DFT results

ordered RbI1.5Br1.5 (space group Pmn2_1, no. 31), start: HSE06 by G0W0 from HSE06 (with r2SCAN's spin-orbit coupling added) -> least direct gap by G0W0 from HSE06 with spin-orbit coupling 3.96 eV, excess of the least direct gap over the band gap by G0W0 from HSE06 with spin-orbit coupling 0.00 eV